Computed values

Crystal  Space group  Case  Method  Remark  Result
zinc-blende GeSi  #216  Au at the Si position (AuSi), ordered model, charge +1, no free-carrier scattering  HSE06 (partly with r2SCAN force constants) + T-matrix and Boltzmann transport  the same calculation in r2SCAN missed its lab check on dopants that give free carriers; rough, as it's largely extrapolated to long waves; rough, as its electronic state depends on the k-points; the real, disordered material conducts heat much less well; rough, as an atom is too loosely held to be harmonic; the force constants are rough  phonon thermal conductivity at 300 K and a defect density of 1 × 10²¹ cm⁻³ 3.06 W/(m·K)
4H-silicon carbide  -  Ta at the C position (TaC), 4H polytype, quasi-cubic (k) C site, charge +2, 1 unpaired electron, Ta relaxed off the site, no free-carrier scattering, averaged over directions  PBEsol (partly with r2SCAN force constants) + T-matrix and Boltzmann transport  the same calculation in r2SCAN missed its lab check on dopants that give free carriers; the defect's scattering is probably a little low; leaves out scattering by the defect's spin or reorientation; from a small supercell, whose images affect the defect strongly  k_L (300 K, defect conc. 1e17 cm⁻³) 418 W/(m·K); κ_L at 300 K with 1 × 10¹⁸ defects/cm³ 373 W/(m·K); lattice heat conductivity for 1 × 10¹⁹ defects per cubic centimeter at 300 K 233 W/(m·K); lattice contribution to the thermal conductivity at 300 K with 1 × 10²⁰ defects per cm³ 85.4 W/(m·K)
cubic aluminum antimonide  #216  Co at the Al position (CoAl), charge -1, 3 unpaired electrons, no free-carrier scattering, 1e20 defects/cm³  PBEsol (partly with r2SCAN force constants) + T-matrix and Boltzmann transport  the same calculation in r2SCAN missed its lab check on dopants that give free carriers; the defect's scattering is probably a little low; leaves out scattering by the defect's spin or reorientation  lattice thermal conductivity κ_L at 300 K including only the force-constant perturbation of the defect 34.4 W/(m·K)
ZnInGaO4  R3m  K on In's site, ordered model, charge -2, no free-carrier scattering, 1e20 defects/cm³, averaged over directions  r2SCAN + T-matrix and Boltzmann transport  this method missed its lab check on dopants that give free carriers; the defect's scattering is probably a little low; the real, disordered material conducts heat much less well  lattice thermal conductivity (T = 300 K, boundary mean free path Λ_b = 20 nm) 5.22 W/(m·K); lattice thermal conductivity (T = 300 K, boundary mean free path Λ_b = 100 nm) 9.01 W/(m·K); lattice thermal conductivity (T = 300 K, boundary mean free path Λ_b = 1000 nm) 14.8 W/(m·K)
wurtzite indium nitride  #186  B at the In position (BIn), charge +1, 1 unpaired electron, B relaxed off the site, no free-carrier scattering, averaged over directions  PBEsol (partly with r2SCAN force constants) + T-matrix and Boltzmann transport  the same calculation in r2SCAN missed its lab check on dopants that give free carriers; the defect's scattering is probably a little low; leaves out scattering by the defect's spin or reorientation; from a small supercell, whose images affect the defect strongly; the host's gap nearly or wholly closes in this functional; sensitive to a small gap between the defect's levels  k_L (300 K, defect conc. 1e17 cm⁻³) 112 W/(m·K); κ_L at 300 K with 1 × 10¹⁸ defects/cm³ 108 W/(m·K); lattice heat conductivity for 1 × 10¹⁹ defects per cubic centimeter at 300 K 85.8 W/(m·K); lattice contribution to the thermal conductivity at 300 K with 1 × 10²⁰ defects per cm³ 41.0 W/(m·K); phonon thermal conductivity at 300 K and a defect density of 1 × 10²¹ cm⁻³ 12.9 W/(m·K)
zinc-blende GaSb  F-43m  N on Sb's site, neutral, 1e20 defects/cm³  r2SCAN + T-matrix and Boltzmann transport  this method missed its lab check  κ_L (300 K, defect mass perturbation only) 26.7 W/(m·K); lattice thermal conductivity κ_L at 300 K including only the force-constant perturbation of the defect 25.0 W/(m·K)
β-silicon nitride  -  Bi at the Si position (BiSi), charge -1, Bi relaxed off the site, like an interstitial beside a vacancy, no free-carrier scattering, 1e20 defects/cm³, averaged over directions  HSE06 (partly with r2SCAN force constants) + T-matrix and Boltzmann transport  the same calculation in r2SCAN missed its lab check on dopants that give free carriers; the defect's scattering is probably a little low; this method makes the pure crystal's conductivity far too high  lattice thermal conductivity (T = 300 K, boundary mean free path Λ_b = 20 nm) 15.7 W/(m·K); lattice thermal conductivity (T = 300 K, boundary mean free path Λ_b = 100 nm) 26.3 W/(m·K); lattice thermal conductivity (T = 300 K, boundary mean free path Λ_b = 1000 nm) 35.8 W/(m·K)
B1 magnesium oxide  -  Pd at the Mg position (PdMg), charge +2, no free-carrier scattering, 1e20 defects/cm³  PBEsol (partly with r2SCAN force constants) + T-matrix and Boltzmann transport  the same calculation in r2SCAN missed its lab check on dopants that give free carriers; the defect's scattering is probably a little low  lattice thermal conductivity κ_L at 300 K including only the force-constant perturbation of the defect 47.0 W/(m·K)